With SCAN, we obtain for ThFeB4 [Cmmm, orthorhombic] a magnetization M of 0.3 μ_B/atom.